* zinc-blende GaAs (space group F4̄3m, #216), complex of carbon incorporated on the arsenic sublattice and a gallium-on-arsenic antisite defect (C_As–Ga_As), charge 0, spin 1/2, about Cs symmetry, nucleus: Ga with 4 As at 2.45 to 2.46 Å, 6.17 Å from the atom with the most spin, mean of 2 alike: r²SCAN on HSE06 geometries (remark: probably depends on the cell's size; the isotropic part lacks core polarization; in a test radical the isotropic part was over 25% off the all-electron value) isotropic hyperfine parameter a(⁶⁹Ga) 15.8 MHz, ⁶⁹Ga anisotropic hyperfine parameter b (A∥ = a + 2b) 6.28 MHz
* beta-Ga₂O₃, complex of fluorine incorporated on the oxygen sublattice and lithium incorporated on the gallium sublattice (F_O–Li_Ga), charge +2, spin 3/2, on the Ga site with 4 O at a mean 1.84 Å and the O site with 4 Ga at a mean 2.01 Å, about Cs symmetry, nucleus: Ga with 4 O at 1.82 to 1.89 Å, 3.55 Å from the atom with the most spin, mean of 2 alike: PBEsol on HSE06 geometries (remark: the ground state is unsure; the isotropic part lacks core polarization) isotropic hyperfine parameter a(⁶⁹Ga) -23.9 MHz, ⁶⁹Ga anisotropic hyperfine parameter b (A∥ = a + 2b) 0.46 MHz
* wurtzite GaN (space group P6₃mc, #186), complex of arsenic incorporated on the nitrogen sublattice and iron incorporated on the gallium sublattice (As_N–Fe_Ga), charge 0, spin 5/2, about C3v symmetry, nucleus: Ga with 4 N at 1.96 to 1.97 Å, 5.62 Å from the atom with the most spin: hybrid DFT (HSE06) (remark: the isotropic part lacks core polarization) isotropic hyperfine parameter a(⁶⁹Ga) -2.93 MHz, ⁶⁹Ga anisotropic hyperfine parameter b (A∥ = a + 2b) 0.15 MHz